| compound | symmetry | system | theory | remark | result |
|---|---|---|---|---|---|
| gas-phase dissociation InMe(SH)⁻ → InMe⁻ + SH | - | - | ωB97M-V//ωB97X-D3(BJ) | not checked against measurements | dissociation energy (T = 0 K) 3.63 eV |
| cubic Y2O3 | - | oxygen-site nitrogen, charge 0, spin 1/2, about C1 symmetry, nucleus: Y with 5 O at 2.24 to 2.35 Å and 1 N at 2.32 Å, 2.32 Å from the atom with the most spin | PBEsol on HSE06 geometries | the isotropic part lacks core polarization | A_iso(⁸⁹Y) 5.38 MHz; A_dip(⁸⁹Y) (A∥ = A_iso + 2A_dip) -0.41 MHz |
| Cu2HfIn | Fm-3m | - | DFT (r2SCAN) | not checked against measurements | In-s fraction of the projected DOS at the Fermi energy 1 %; In p-state weight in the summed PDOS at E_F 14 %; In-d fraction of the projected DOS at the Fermi energy 1 % |
| hydrogen interstitial (H_i) in a-In-Ga-Zn-O with In:Ga:Zn = 2:1:2 | - | - | DD-PBE0 | a learned potential made the glass; not checked against measurements; some of its traps are shallow in r2SCAN, and may ionise in a larger cell | standard deviation across sites of the energy of a hydroxyl next to two trapped electrons relative to the hydride in charge state -1 0.34 eV |
| Mn_Mo defect 4.4 Å below the Mo(110) surface | - | - | RPBE on rescaled rev-vdW-DF2 geometries | the same calculation in rev-vdW-DF2 missed its lab check on pure metals | E_f(Mn_Mo) referenced to a free Mn atom and solid Mo -2.80 eV |
| hydroxylated monoclinic ZrO2(-111), with 4.5 bridging OH per nm² | - | dicarbonyl(cyclopentadienyl)(ethyl)ruthenium adsorbed, 1.33 nm² cell | transition-state theory on ωB97M-V//r2SCAN+rVV10 | not checked against measurements | activation energy for molecular desorption from the Arrhenius equation at 250 °C 0.84 eV; log10 of the rate constant for non-dissociative desorption in s⁻¹ at 150 °C 8.6; log10 of the rate constant for non-dissociative desorption in s⁻¹ at 250 °C 10.5; log10 of the rate constant for non-dissociative desorption in s⁻¹ at 350 °C 11.8; log10 of the rate constant for non-dissociative desorption in s⁻¹ at 450 °C 12.7 |
| amorphous Si3N4 film surface with NH2 and NH site densities of 4.3 and 4.3 nm⁻², respectively | - | reaction N-H* + SiH(NMe2)3 → N-SiH(NMe2)2* + HNMe2 (SiH(NMe2)3 = tris(dimethylamino)silane), simulation cell cross-section 1.16 nm² | optB88-vdW//r2SCAN+rVV10 | not checked against measurements; its edge-sharing tetrahedra may be unusually reactive; one patch of a glass that a learned potential made; the slab has a lower form | ΔE_rxn (separated reactants → adsorbed products) -1.04 eV; ΔE, separated reactants → separated products -0.80 eV; by-product desorption energy 0.23 eV |
| bare, unpassivated (110) RuAl | - | surface Ru atom (bonded to 6 Al and 4 Ru, and to Al of the adsorbate; level with the adsorbate-free surface's top heavy atom) beside reacted AlCl3 (split into AlCl2 (on Ru) and Cl (on Al and Ru)), 1.00 nm⁻² coverage | RPBE ΔSCF on r2SCAN+rVV10 geometries | its lab check passed, but had no case like this; its calibration, in a metal, may not carry over; other products may be lower | binding energy E_b of the ruthenium 3d5/2 level with respect to the Fermi energy after calibration to one experimental line 278.76 eV |
| amorphous HfO2 with 6.7 OH per nm² | - | tetrakis(dimethylamido)hafnium adsorbed on a full inhibitor layer of (diethylamino)trimethylsilane (bound by SiMe3(NEt2) + H* → SiC3H9* + C4H11N; 2.5 per nm²), less one molecule per cell,, 1.19 nm² cell | transition-state theory on HSE06-D3(BJ)//r2SCAN+rVV10 | not checked against measurements; one patch of a glass that a learned potential made; with estimated vibrations | activation energy for molecular desorption from the Arrhenius equation at 250 °C 1.14 eV; log10 of the rate constant for non-dissociative desorption in s⁻¹ at 150 °C 5.5; log10 of the rate constant for non-dissociative desorption in s⁻¹ at 250 °C 8.1; log10 of the rate constant for non-dissociative desorption in s⁻¹ at 350 °C 9.9 |
| alpha-Al2O3 | R-3c | C on Al's site next to C on O's site, charge +3, C1 symmetry | PBEsol at r2SCAN's lattice | the structure may be metastable in r2SCAN | mean bond length d_C–O over 2 bonds of the defect C that forms the shortest single C–O contact 1.396 Å; average C–O bond length (2 bonds) for the defect C atom farther from its nearest O 1.481 Å |
| ZrCu2Cd | Fm-3m | structure optimized with r2SCAN | r2SCAN with spin–orbit coupling + Boltzmann transport with a constant mean free path | the same calculation in r2SCAN missed its lab check | apparent carrier density 1/(e·abs(⟨R_H⟩)) at 295 K 1.66 ×10²² cm⁻³; 295 K Hall mobility per nm of MFP 2.37 cm² V⁻¹ s⁻¹ |
| Cu | Fm-3m | pure shear stress on the (111) plane in the [11-2] direction | DFT (r2SCAN) | - | minimum phonon frequency over q-points commensurate with a small supercell at a shear strain of 10.5% (excluding acoustic modes at Γ, imaginary given as negative) 2.28 THz |